First-principles data

Li3TaS4 [C2] was studied in r2SCAN, where its net magnetization equals 0.00 μB per atom.
AgReO4 [Cmcm] was studied in r2SCAN, where its net magnetization equals 0.00 μB per atom.
Within r²SCAN+rVV10, TiTa3B4 [Pmm2] is found to have a net magnetization of 0.00 μB per atom.
Ba2Pt9B6 [P6/mmm] was studied in r2SCAN, where its net magnetization equals 0.00 μB per atom.